Task: estimate the rVV10 result for Ca₂HgI₄ in R3̄m, No. 166.
Answer: bulk modulus 14 GPa

Task: estimate the PET-OMAD-S (machine-learned potential) result for BaCaAu₂Ag₂ in P3̄m1, No. 164.
Answer: bulk modulus 52 GPa